{"compound": "amorphous Al2O3 on amorphous SiO2", "system": "O atom (bonded to 3 Al at 1.73 to 1.91 Å; 2.2 Å from the defect's centre; 5.2 Å into the amorphous Al2O3 from the interface) at an O vacancy (charge 0; 4.4 Å into the amorphous Al2O3 from the interface) in a stack", "method": "HSE06 ΔSCF", "remark": "atoms' shifts narrowly missed their lab check; one small model of the interface; includes a wider rearrangement of the stack; atoms move off their sites", "core-level O 1s binding-energy shift (relative to the mean line inside the amorphous Al2O3 without the defect) [eV]": -0.76}
{"compound": "monoclinic HfO2", "space_group": "P21/c", "system": "interstitial O next to interstitial O, charge +2, atom: O with 2 O at 1.47 to 1.51 Å and 2 Hf at 2.29 to 2.54 Å, part of the defect", "method": "PBEsol ΔSCF on r2SCAN geometries", "remark": "such values missed their lab check; less sure, as charge may have moved towards the hole", "core-level O 1s binding-energy shift (relative to the mean over O's sites in the perfect crystal) [eV]": 4.88}
{"compound": "amorphous In-Ga-Zn oxide (In:Ga:Zn = 5:1:3)", "system": "O atom (of a hydroxyl; neighbours Ga at 1.92 Å (which has 4 O), Zn at 2.04 Å (4 O), In at 2.47 Å (6 O); H at 1.002 Å; 1.0 Å from the defect) at interstitial H (charge +1; as a hydroxyl; nearest metals Zn at 2.2 Å, Ga at 2.4 Å, In at 2.5 Å, In at 2.8 Å and In at 2.9 Å)", "method": "HSE06 ΔSCF on r2SCAN geometries", "remark": "a learned potential made the glass; without the cell's charged background, about 0.2 eV higher per unit of positive charge", "core-level O 1s binding-energy shift (relative to its element's mean in the defect-free film) [eV]": 1.45}
{"compound": "amorphous InGaZnO4 with an amorphous SiO2 overlayer (model #2)", "system": "O atom (bonded to 1 Si at 1.60 Å and 1 Zn at 1.91 Å with an angle of 124°; 3.2 Å from the defect's centre; 0.1 Å into the amorphous SiO2 from the interface) at an O vacancy with added 2 F (charge 0; 1.5 Å into the amorphous InGaZnO4 from the interface) in a stack", "method": "HSE06 ΔSCF", "remark": "atoms' shifts narrowly missed their lab check; one small model of the interface; includes a wider rearrangement of the stack; includes this model's interface dipole", "core-level O 1s binding-energy shift (relative to the mean line inside the amorphous InGaZnO4 without the defect) [eV]": -0.14}
{"compound": "amorphous Al2O3/amorphous In3GaZn2O8 heterostructure", "system": "O atom (bonded to 1 Ga at 1.81 Å, 1 Zn at 1.87 Å and 1 In at 2.15 Å; 4.9 Å from the defect's centre; 1.8 Å into the amorphous In3GaZn2O8 from the interface) at an O vacancy (charge 0; 0.1 Å into the amorphous In3GaZn2O8 from the interface) in a stack", "method": "r2SCAN ΔSCF on HSE06 geometries", "remark": "atoms' shifts narrowly missed their lab check; one small model of the interface; not converged with the cell's size", "core-level O 1s binding-energy shift (relative to the same atom without the defect) [eV]": -0.26}
{"compound": "non-crystalline In-Ga oxide of metal composition In:Ga = 3:1", "system": "O atom (neighbours Ga at 1.88 Å (which has 4 O), Ga at 1.94 Å (5 O), In at 2.12 Å (5 O); 2.93 Å from the defect) at an O vacancy (charge 0; the missing O was bonded to 3 In and 1 Ga; nearest metals Ga at 1.6 Å, In at 1.9 Å, In at 2.4 Å, In at 2.5 Å and In at 3.7 Å)", "method": "LAK ΔSCF on r2SCAN geometries", "remark": "not checked against measurements; a learned potential made the glass", "core-level O 1s binding-energy shift (relative to its element's mean in the defect-free film) [eV]": 0.20}
{"compound": "amorphous Ga2O3", "system": "O atom (neighbours Ga at 1.88 Å (which has 3 O), Ga at 1.93 Å (5 O), Ga at 1.98 Å (5 O), Ga at 2.27 Å (5 O); 2.89 Å from the defect) at interstitial H (charge -1; as H on metal; nearest metals Ga at 1.5 Å, Ga at 2.9 Å, Ga at 2.9 Å, Ga at 3.0 Å and Ga at 3.0 Å)", "method": "HSE06 ΔSCF on r2SCAN geometries", "remark": "not checked against measurements; a learned potential made the glass; usually not the lowest form at this charge; includes a lasting rearrangement of the glass; without the cell's charged background, about 0.2 eV higher per unit of positive charge", "core-level O 1s binding-energy shift (relative to its element's mean in the defect-free film) [eV]": 0.60}
{"compound": "HfO2/SiO2 on Si(001) (model 2)", "system": "O atom (bonded to 2 Si at 1.60 to 1.68 Å with an angle of 146°; 3.0 Å from the defect's centre; 1.0 Å into the amorphous SiO2 from the Si/SiO2 interface at the channel's upper face) at a Si dangling bond (backed by three Si) (charge -1; 0.4 Å into the Si from the Si/SiO2 interface at the channel's upper face) in a stack", "method": "PBEsol ΔSCF on HSE06 geometries", "remark": "atoms' shifts narrowly missed their lab check; one small model of the interface", "core-level O 1s binding-energy shift (relative to the mean line inside the amorphous SiO2 on the channel's upper face without the defect) [eV]": -1.31, "initial-state part of the O 1s shift (relative to the mean line inside the amorphous SiO2 on the channel's upper face without the defect) [eV]": -0.56, "final-state (screening) part of the O 1s shift (relative to the mean line inside the amorphous SiO2 on the channel's upper face without the defect) [eV]": -0.75}
{"compound": "non-crystalline In-Zn oxide of metal composition In:Zn = 5:1", "system": "O atom (neighbours In at 2.15 Å (which has 5 O), In at 2.19 Å (5 O), In at 2.23 Å (5 O), In at 2.62 Å (5 O); 1.94 Å from the defect) at an O vacancy (charge 0; the missing O was bonded to 4 In; nearest metals In at 2.0 Å, In at 2.1 Å, In at 2.3 Å, In at 2.4 Å and In at 3.5 Å)", "method": "HSE06 ΔSCF on r2SCAN geometries", "remark": "not checked against measurements; a learned potential made the glass; it may ionize in a larger cell", "core-level O 1s binding-energy shift (relative to its element's mean in the defect-free film) [eV]": 0.15}
{"compound": "wurtzite ZnO", "space_group": "#186", "system": "V(O)–Cu(Zn) pair, charge +1, atom: O with 1 Cu at 1.88 Å and 3 Zn at 1.93 to 1.98 Å, 1.9 Å from the defect", "method": "r2SCAN ΔSCF", "remark": "such values missed their lab check", "core-level O 1s binding-energy shift (relative to the perfect crystal) [eV]": 0.19, "initial-state part of the O 1s shift (relative to the perfect crystal) [eV]": 0.33, "final-state (screening) part of the O 1s shift (relative to the perfect crystal) [eV]": -0.14}
{"compound": "monoclinic ZrO2", "system": "H(i)–F(O) pair, charge 0, on the O site with 3 Zr at 2.05 to 2.16 Å, atom: O with 4 Zr at 2.08 to 2.30 Å, 4.0 Å from the defect", "method": "r2SCAN ΔSCF", "remark": "such values missed their lab check", "core-level O 1s binding-energy shift (relative to the same site in the perfect crystal) [eV]": 0.24, "core-level O 1s binding-energy shift (relative to the mean over O's sites in the perfect crystal) [eV]": 0.46, "initial-state part of the O 1s shift (relative to the same site in the perfect crystal) [eV]": 0.22, "final-state (screening) part of the O 1s shift (relative to the same site in the perfect crystal) [eV]": 0.02}
{"compound": "a-InGaZnO (In:Ga:Zn = 3:2:1)", "system": "O atom (of those within 4 Å) whose 1s level changes most at an O vacancy holding one H (charge +1)", "method": "r2SCAN ΔSCF", "remark": "not checked against measurements; a learned potential made the glass; without the cell's charged background, about 0.2 eV higher per unit of positive charge; some sites include a lasting rearrangement of the glass", "core-level O 1s binding-energy shift (relative to its element's mean in the defect-free film, mean over 6 sites) [eV]": 0.75, "core-level O 1s binding-energy shift (relative to its element's mean in the defect-free film, lowest of 6 sites) [eV]": -0.19, "core-level O 1s binding-energy shift (relative to its element's mean in the defect-free film, highest of 6 sites) [eV]": 1.57}
{"compound": "amorphous InGaZnO4", "system": "O atom (of a hydroxyl; neighbours Ga at 1.89 Å (which has 4 O), Ga at 1.92 Å (4 O); H at 1.003 Å; 1.0 Å from the defect) at interstitial H (charge -1; as a hydroxyl; nearest metals Ga at 2.3 Å, In at 2.4 Å, Ga at 2.4 Å, Ga at 2.6 Å and In at 3.0 Å)", "method": "r2SCAN ΔSCF", "remark": "a learned potential made the glass; metals trap two of the electrons, and in HSE06 such forms are almost never as stable as charge +1; includes a lasting rearrangement of the glass; without the cell's charged background, about 0.2 eV higher per unit of positive charge", "core-level O 1s binding-energy shift (relative to its element's mean in the defect-free film) [eV]": 1.62}
{"compound": "amorphous ZrO2/amorphous Al2O3 heterostructure", "system": "O atom (bonded to 4 Zr at 2.18 to 2.44 Å; 2.1 Å into the amorphous ZrO2 from the interface) in a stack", "method": "HSE06 ΔSCF", "remark": "atoms' shifts narrowly missed their lab check; one small model of the interface", "core-level O 1s binding-energy shift (relative to the mean line inside the amorphous ZrO2) [eV]": 0.12}
{"compound": "sapphire (Al2O3)", "system": "Ga(Al), charge 0, atom: O with 3 Al at 1.85 to 1.97 Å and 1 Ga at 1.90 Å, 1.9 Å from the defect", "method": "PBEsol ΔSCF on r2SCAN geometries", "remark": "such values missed their lab check", "core-level O 1s binding-energy shift (relative to the perfect crystal) [eV]": 0.06}
{"compound": "sinoite (Si2N2O)", "system": "O(N)–N(O) pair, charge -2, atom: O with 3 Si at 1.76 to 2.27 Å, part of the defect", "method": "HSE06 ΔSCF on r2SCAN geometries", "remark": "such values missed their lab check", "core-level O 1s binding-energy shift (relative to the perfect crystal) [eV]": -3.94}
{"compound": "non-crystalline In-Zn oxide of metal composition In:Zn = 1:1", "system": "O atom (neighbours Zn at 2.01 Å (which has 4 O), In at 2.07 Å (4 O), In at 2.20 Å (6 O); 2.69 Å from the defect) at an O vacancy (charge +2; the missing O was bonded to 2 In and 2 Zn; nearest metals Zn at 2.1 Å, In at 2.3 Å, In at 2.5 Å, Zn at 3.0 Å and Zn at 3.1 Å)", "method": "HSE06 ΔSCF on r2SCAN geometries", "remark": "not checked against measurements; a learned potential made the glass; without the cell's charged background, about 0.2 eV higher per unit of positive charge", "core-level O 1s binding-energy shift (relative to its element's mean in the defect-free film) [eV]": 0.25}
{"compound": "a-InGaZnO (In:Ga:Zn = 3:1:2)", "system": "O atom (neighbours Ga at 1.85 Å (which has 5 O), Zn at 1.97 Å (4 O), Zn at 2.02 Å (4 O), In at 2.25 Å (4 O); 2.87 Å from the defect) at an O vacancy (charge 0; the missing O was bonded to 2 In and 1 Ga; nearest metals In at 1.5 Å, In at 1.6 Å, Ga at 2.9 Å, Ga at 3.1 Å and In at 3.4 Å)", "method": "HSE06 ΔSCF on r2SCAN geometries", "remark": "not checked against measurements; a learned potential made the glass; it may ionize in a larger cell; includes a lasting rearrangement of the glass", "core-level O 1s binding-energy shift (relative to its element's mean in the defect-free film) [eV]": -0.17}
{"compound": "m-phase HfO2(001) on an amorphous SiO2 layer", "system": "O atom (bonded to 1 Si at 1.66 Å and 2 Hf at 2.16 to 2.35 Å; 3.1 Å from the defect's centre; 0.4 Å into the monoclinic HfO2 from the interface) at an O vacancy (charge +2; 1.8 Å into the monoclinic HfO2 from the interface) in a stack", "method": "PBEsol ΔSCF on HSE06 geometries", "remark": "atoms' shifts narrowly missed their lab check; one small model of the interface; atoms move off their sites", "core-level O 1s binding-energy shift (relative to the mean line inside the monoclinic HfO2 without the defect) [eV]": 1.40, "initial-state part of the O 1s shift (relative to the mean line inside the monoclinic HfO2 without the defect) [eV]": 0.85, "final-state (screening) part of the O 1s shift (relative to the mean line inside the monoclinic HfO2 without the defect) [eV]": 0.55}
{"compound": "a-InGaZnO (In:Ga:Zn = 2:2:1)", "system": "O atom (of a hydroxyl; neighbours Ga at 1.88 Å (which has 4 O), In at 2.13 Å (5 O); H at 0.972 Å; 0.97 Å from the defect) at interstitial H (charge -1; as a hydroxyl; nearest metals Ga at 2.3 Å, In at 2.7 Å, Ga at 2.9 Å, In at 2.9 Å and Ga at 2.9 Å)", "method": "HSE06 ΔSCF on r2SCAN geometries", "remark": "a learned potential made the glass; metals trap two of the electrons, and in HSE06 such forms are almost never as stable as charge +1; without the cell's charged background, about 0.2 eV higher per unit of positive charge", "core-level O 1s binding-energy shift (relative to its element's mean in the defect-free film) [eV]": 2.17}
{"compound": "clean (100) surface of TiN", "system": "O atom (bonded to H and C, and to Ti of the surface; donating an H bond to N) of intact adsorbed EtOH, coverage 0.86 per nm²", "method": "PBEsol ΔSCF on r2SCAN+rVV10 geometries", "remark": "not checked against measurements; the hole is probably overscreened in this small cell", "core-level O 1s binding-energy shift (relative to O bonded to H and C in gaseous EtOH, after adding the adsorbate-free surface's work function) [eV]": -1.81}
{"compound": "Al2O3/SiO2 on Si(001)", "system": "O atom (bonded to 2 Si at 1.61 to 1.65 Å with an angle of 138°; 3.4 Å from the defect's centre; 0.8 Å into the amorphous SiO2 from the Si/SiO2 interface at the channel's lower face) at a Si dangling bond (backed by three Si) (charge 0; spin moment 1 μB; 0.7 Å into the Si from the Si/SiO2 interface at the channel's lower face) in a stack", "method": "r2SCAN ΔSCF on HSE06 geometries", "remark": "atoms' shifts narrowly missed their lab check; one small model of the interface; the mean of any spin-split line", "core-level O 1s binding-energy shift (relative to the mean line inside the amorphous SiO2 on the channel's upper face without the defect) [eV]": -1.07}
{"compound": "amorphous HfO2/amorphous In3GaZn2O8 heterostructure", "system": "O atom (bonded to 4 Hf at 2.03 to 2.42 Å; 4.8 Å into the amorphous HfO2 from the interface) in a stack", "method": "HSE06 ΔSCF", "remark": "atoms' shifts narrowly missed their lab check; one small model of the interface; includes this model's interface dipole", "core-level O 1s binding-energy shift (relative to the mean line inside the amorphous In3GaZn2O8) [eV]": 0.07}
{"compound": "Ru(0001), with a quarter layer of O in hcp hollows (2×2)", "system": "O atom (bonded to O, and to Ru of the surface) of intact adsorbed O2, coverage 0.99 per nm²", "method": "RPBE ΔSCF on r2SCAN+rVV10 geometries", "remark": "not checked against measurements; at best metastable, as a reacted form is lower", "core-level O 1s binding-energy shift (relative to O bonded to 2 H in gaseous H2O, after adding the adsorbate-free surface's work function) [eV]": -4.44}